{"compound": "Ba3Pd3Cu", "space_group": "C2/m", "method": "HSE06", "calculated band gap [eV]": 0.00}